{"formula": "Cs3VBr7", "sg": "P4/mbm, No. 127", "xc": "r2SCAN+U+rVV10", "volume [Å³/atom]": 36.3}
{"formula": "Ba6Ca3Mg", "sg": "P21/m, No. 11", "xc": "r²SCAN", "volume [Å³/atom]": 54.0}